Simulation summary

With r2SCAN, we obtain for Pt3In2 in P63/mmc (-3% uniaxial strain along [1-100]) (remark: doubtful) a density of states within about 0.4 eV of the Fermi level of 0.214 states/eV per atom.

With HSE06, we obtain for orthorhombic Cu₂SnSe₂Te in Imm2 (on the lattice of Cu2SnS2Te) a theoretical band gap of 0.76 eV.